Computed values

compound  case  functional  remark  result
a Si dangling bond (backed by three Si) near the interface of SiO2 on Si(001)  0.7 Å into the Si from interface 2, total charge +1, reaction: Si-H → bare Si + H on a nearby anion  r2SCAN  one path at one site in one model; the same calculation in HSE06 missed its lab check  barrier height for the reverse reaction 0.23 eV
clean InN(0001)-(2×2) with In adatoms  reaction C3H8(g) → CH(CH3)2* + H* (dissociative adsorption; CH(CH3)2 goes to the In adatom and H to the In rest atom) at an adatom and the nearest rest atom (bare In and bare In), in-plane supercell area 1.30 nm²  RPBE//r²SCAN+rVV10  r2SCAN+rVV10 missed its lab check on barriers; the path was followed in a higher electronic state  activation energy for the back reaction 1.59 eV
otherwise bare AlN(101̄0) surface  reaction N2H4(g) + H* → N2H3* + H2(g) (exchange with a surface group; the molecule's H atom bonds to the surface group's H atom, and the rest of the molecule stays on the surface) at a surface Al atom, A_cell = 1.23 nm²  r²SCAN+rVV10  not checked against measurements; a higher saddle may lie on the way; the barrier may be largely the molecule's release from another site; the saddle covers only a later part of the step; the saddle covers only part of the step; the saddle may be that of another motion  activation barrier for the reverse reaction, starting from the adsorbed products 0.03 eV
hydrogen-terminated silicon (110) with one Si-H bond per top-layer atom  etch step (*Si)Si(OH)3 + H2O(g) → *SiH + Si(OH)4(g) (H2O breaking the last Si-Si back bond; once the site has reacted with 2 H2O), A_cell = 1.25 nm²  HSE06-D3(BJ)//r²SCAN+rVV10  r2SCAN+rVV10 missed its lab check on barriers; may include the relief of strain in an etched pit  E_a,rev (from adsorbed products) 3.35 eV
silicon dangling-bond defect with one germanium, one oxygen and one silicon neighbor close to the interface of SiO₂ on Si₀.₅Ge₀.₅(001) strained to the silicon lattice constant  0.7 Å into the Si0.5Ge0.5 from interface 2, total charge 0, reaction: Si• + HF → Si-F + H  HSE06  one path at one site in one model; the released atom ends up bonded, not free; an end point may not be fully relaxed; more than one step, with one saddle converged; the path dips below its end; not checked against measurements  barrier height for the reverse reaction 1.13 eV
Ge(111) with one H bonded to every outermost Ge atom  etch step (*Ge)GeI3 + I(g) → *Ge• + GeI4(g) (I• breaking the last Ge-Ge back bond), 1.25 nm² slab cell  r²SCAN+rVV10  this method missed its lab check on barriers; a barrierless path may exist; its electronic state is in doubt; other bonds change too; semilocal DFT tends to lower or remove radicals' barriers  reverse activation barrier relative to the adsorbed products 0.66 eV
α-cristobalite SiO₂(101) with single silanols (one OH per surface Si) at 4.9 per nm²  reaction O-Mg(C5H5)* + O3 → O-Mg(C5H5O3)* (oxidant's insertion; following O-H* + MgCp2 → O-Mg(C5H5)* + CpH; the grafted Mg is bonded to one O and one OH of the surface), in-plane supercell area 1.63 nm²  RPBE//r²SCAN+rVV10  not checked against measurements; a barrierless path may exist; a higher saddle may lie on the way; a spin crossing wasn't calculated; its electronic state is in doubt; one determinant describes ozone poorly; other bonds change too; the saddle covers only part of the step; the saddle may be that of another motion  reverse barrier relative to an intermediate state 1.11 eV; overall activation energy, largest rise from any state to a later one 0.18 eV
an As dangling bond (backed by two Ga and one In) near the interface of Al2O3 on In0.5Ga0.5As(110)  1.1 Å into the In0.5Ga0.5As from interface 2, the lower (110) face of In0.5Ga0.5As against Al2O3, total charge 0, reaction: As-H → bare As + H in a nearby bond  HSE06  one path at one site in one model; the bonds that change differ from those named; the products have a lower arrangement; not checked against measurements  barrier height for the reverse reaction 0.46 eV; reaction energy 0.46 eV
near-interfacial V_O in a stack of nitrided SiO₂ on the polar basal planes of 4H-SiC  0.6 Å into the amorphous SiO2 from interface 2, the C face, (000-1), of 4H-SiC against nitrided SiO2, total charge 0, reaction: Si-C + H2 → Si-H + H-C  HSE06  one path at one site in one model; not checked against measurements  barrier height for the reverse reaction 2.53 eV
oxygen vacancy near the a-SiO₂/β-Ga₂O₃(2̄01) interface  6.1 Å into the β-Ga2O3 from interface 1, total charge 0, reaction: the O vacancy + H2 → 2 H on its cations  RPBE  one path at one site in one model; the H2 is bound to the site; not checked against measurements  barrier height for the reverse reaction 1.17 eV
β-Si3N4(0001) with 6.0 NH2 and 6.0 NH per nm²  etch step (*N)SiF3 + HF(g) → *NH + SiF4(g) (HF breaking the last Si-N back bond; once the site has reacted with 2 HF; the site also has a dative bond), 1.50 nm² cell  ωB97M-V//r²SCAN+rVV10 with a CCSD(T) cluster correction  r2SCAN+rVV10 missed its lab check on barriers; a higher saddle may lie on the way; other bonds change too; the by-product is still bonded; the reference surface relaxed to a lower form; the saddle covers only a later part of the step; the saddle covers only part of the step  reverse activation barrier relative to the adsorbed products 1.72 eV
GaN(0001), with OH on three in four of the top Ga atoms and H2O on the rest  etch step *Ga + *OH + HF(g) + NH3(g) → *Ga-F + H2O(g) + NH3(g) (HF turning OH into H2O, with NH3 as the proton's relay), 1.05 nm² cell  ωB97M-V//r²SCAN+rVV10  not checked against measurements; a barrierless path may exist; a higher saddle may lie on the way; the polar slab has an unscreened field; the saddle covers only a later part of the step; the saddle covers only part of the step; the saddle may be that of another motion; the surface is metastable, as it has a lower form  barrier for the reverse step, starting from an intermediate 0.53 eV
amorphous InGaZnO₄ with 6.9 OH groups per square nanometer  reaction O-H* + O-Zr(NEtMe)3* → (O)2Zr(NEtMe)2* + HNEtMe (later ligand exchange; following O-H* + Zr(NEtMe)4 → O-Zr(NEtMe)3* + HNEtMe; the grafted Zr is bonded to one O and one OH of the surface), in-plane supercell area 1.16 nm²  HSE06-D3(BJ)//r²SCAN+rVV10  r2SCAN+rVV10 missed its lab check on barriers; a higher saddle may lie on the way; may be largely strain; one patch of a glass that a learned potential made; other bonds change too; the forward barrier counts from a state in which a bond has already changed; the saddle covers only a later part of the step; the saddle covers only part of the step; the saddle may be that of another motion  E_a,rev (from adsorbed products) 0.99 eV
Al₂O₃/Al₀.₂₅Ga₀.₇₅N(0001) interface with a nearby oxygen vacancy  4.8 Å into the amorphous Al2O3 from interface 1, the Ga face, (0001), of Al0.25Ga0.75N against Al2O3, total charge 0, reaction: the O vacancy + H2 → 2 H on its cations  r²SCAN+rVV10  one path at one site in one model; the products have a lower arrangement; not checked against measurements  barrier height for the reverse reaction 2.06 eV; reaction energy -1.34 eV
clean (010)-oriented β-Ga₂O₃ slab  ligand transfer O* + CCl4 → O-CCl3* + Cl*, which hands Cl to a top Ga atom (originally bonded to 3 O), 1.37 nm² slab cell  rev-vdW-DF2//r²SCAN+rVV10  not checked against measurements; includes a rearrangement of the surface; its electronic state is in doubt; the path was followed in a higher electronic state; the surface is metastable, as it has a lower form  energy barrier for the back reaction 2.39 eV
Si₀.₅Ge₀.₅(100)-(2×1):H (one H per dimer atom)  etch step (*Si)Ge(OH)3 + H2O(g) → *SiH + Ge(OH)4(g) (H2O breaking the last Ge-Si back bond; once the site has reacted with 2 H2O), four-coordinate Ge site, Ge-O = 1.78/1.79/1.80 Å and Ge-Si = 2.39 Å in the initial state, 2.39 Å bond dissociates, 1.22 nm² periodic cell  RPBE//r²SCAN+rVV10  r2SCAN+rVV10 missed its lab check on barriers; a lower path may exist; may include the relief of strain in an etched pit; one random arrangement of the alloy  E_a,rev (from adsorbed products) 1.99 eV
N3≡Ga• dangling bond near the SiO₂/GaN polar-face interfaces  0.7 Å into the GaN from interface 1, the Ga face, (0001), of GaN against SiO2, total charge 0, reaction: Ga• + HCl → Ga-Cl + H  LC-ωPBE  one path at one site in one model; the released atom ends up bonded, not free; an end point may not be fully relaxed; the climb out of an intermediate well exceeds this barrier; more than one step, with one saddle converged; not checked against measurements  barrier height for the reverse reaction 0.53 eV
adsorbate-free m-HfO₂(1̄11)  etch step *HfCl + HCl(g) → *HfCl-Cl + H (on 1 O), where Cl is shared with Hf (HCl splitting its H-Cl bond; once the site has reacted with 1 HCl), 1.31 nm² slab cell  RPBE//r²SCAN+rVV10  not checked against measurements; a higher saddle may lie on the way; a lower path may exist; other bonds change too; the product isn't quite the equation's; the saddle covers only a later part of the step; the saddle covers only part of the step  energy barrier for the back reaction 0.45 eV
hydrogen-passivated (2×1) reconstruction of the germanium (001) surface, outside the reaction site  reaction Ge2H6(g) → GeH3* + GeH3* (dissociative adsorption; GeH3 goes to the Ge atom and GeH3 to the Ga atom) at the two atoms of one dimer (bare Ge and bare Ga), in-plane supercell area 2.56 nm²  HSE06-D3(BJ)//r²SCAN+rVV10  r2SCAN+rVV10 missed its lab check on barriers; its electronic state is in doubt  activation energy for the back reaction 1.39 eV
hydroxylated monoclinic ZrO₂(1̄11) slab with 2.3 terminal OH, 2.3 bridging OH and 2.3 H₂O per nm² of surface  etch step *Zr + *OH + HF(g) + NH3(g) → *Zr-F + H2O(g) + NH3(g) (HF turning OH into H2O, with NH3 as the proton's relay), A_cell = 1.33 nm²  rev-vdW-DF2//r²SCAN+rVV10  not checked against measurements; a higher saddle may lie on the way; the product is barely a minimum; the saddle covers only a later part of the step; the saddle covers only part of the step  E_a,rev (from adsorbed products) 0.00 eV
bixbyite-phase In₂O₃(111) after hydroxylation, with 3.4 μ-OH per nm²  etch step *In + *OH + HF(g) + HF(g) → *In-F + HF(g) + H2O(g) (HF turning OH into H2O, with a second HF as the proton's relay), A_cell = 1.78 nm²  HSE06-D3(BJ)//r²SCAN+rVV10  not checked against measurements; a barrierless path may exist; a higher saddle may lie on the way; the saddle covers only a later part of the step; the saddle covers only part of the step; the saddle may be that of another motion  E_a,rev (from adsorbed products) 0.07 eV
As(Ga)3 dangling-bond defect near the GaAs(110)/HfO₂ interface  1.2 Å into the GaAs from interface 2, the lower (110) face of GaAs against HfO2, total charge 0, reaction: As• + H2O → As-OH + H  r²SCAN+rVV10  one path at one site in one model; the released atom ends up bonded, not free; an end point may not be fully relaxed; the end is hardly a minimum; the climb out of an intermediate well exceeds this barrier; more than one step, with one saddle converged; not checked against measurements  barrier height for the reverse reaction 0.00 eV
a Si dangling bond (backed by one Ge, one O and one Si) near the interface of HfO2/SiO2 on Si0.75Ge0.25(001) strained to Si  0.6 Å into the Si0.75Ge0.25 from interface 1, the upper (001) face of Si0.75Ge0.25 against SiO2, total charge +1, reaction: Si-H → bare Si + H on a nearby anion  HISS  one path at one site in one model; the same calculation in HSE06 missed its lab check  barrier height for the reverse reaction 0.15 eV
a regular Si-O bond near the interface of HfSiO4 on Si(001)  0.1 Å into the Si from interface 1, the upper (001) face of Si against HfSiO4, total charge 0, reaction: Si-O + HF → Si-F + H-O  RPBE  one path at one site in one model; the end is hardly a minimum; no saddle lies above both ends; not checked against measurements  barrier height for the reverse reaction 0.00 eV
bare (111) surface of Cu₂O  etch step *Cu + *OH + HCl(g) → *Cu-Cl + H2O(g) (HCl turning OH into H2O; once the site has reacted with 1 HCl), A_cell = 1.24 nm²  RPBE//r²SCAN+rVV10  not checked against measurements; a barrierless path may exist; a higher saddle may lie on the way; other bonds change too; the saddle covers only a later part of the step; the saddle covers only part of the step; the surface is metastable, as it has a lower form  E_a,rev (from adsorbed products) 0.83 eV
dangling bond of Si3≡Si• type near the Si(001)/Al₂O₃ interface  0.9 Å into the Si from interface 1, the upper (001) face of Si against Al2O3, total charge +1, reaction: Si-H → bare Si + H in a nearby bond  HSE06  one path at one site in one model; the products have a lower arrangement; this method missed its lab check  barrier height for the reverse reaction 0.46 eV
clean Ru(0001)  reaction TiCl3* → TiCl2* + Cl* (further dissociation; following TiCl4 → TiCl3* + Cl*; the grafted Ti is bonded to three Ru of the surface), in-plane supercell area 1.01 nm²  r²SCAN+rVV10  not checked against measurements; a higher saddle may lie on the way; the forward barrier counts from a state in which a bond has already changed; the saddle covers only a later part of the step; the saddle covers only part of the step; the starting surface has a lower form  activation energy for the back reaction 0.25 eV
bare tetragonal W2N(001), of the β-Mo2N type  etch step *NH + HF(g) → F (on 1 W) + *NH-H (HF splitting its H-F bond; once the site has reacted with 1 HF), 1.46 nm² slab cell  rev-vdW-DF2//r²SCAN+rVV10  not checked against measurements; a higher saddle may lie on the way; its electronic state is in doubt; the saddle covers only a later part of the step; the saddle covers only part of the step; the surface is metastable, as it has a lower form  energy barrier for the back reaction 1.56 eV
Si dangling bond with two Si and one O back bonds near the Si(001)/HfO₂ interface  0.4 Å into the Si from interface 1, the upper (001) face of Si against HfO2, total charge 0, reaction: Si• + NH3 → Si-NH2 + H  HSE06  one path at one site in one model; the bonds that change differ from those named; the released atom ends up bonded, not free; the products have a lower arrangement; not checked against measurements  barrier height for the reverse reaction 0.44 eV